DFT results

With MACE-MPA-0 (machine-learned potential), we obtain for HfZrGe2S8 (space group Immm) a formation energy of -0.7 eV/atom.
Calculations on InSbS3 (space group R3m) with TPSS (remark: doubtful: it includes the strain energy of another functional's geometry) yield a formation energy of -0.4 eV/atom.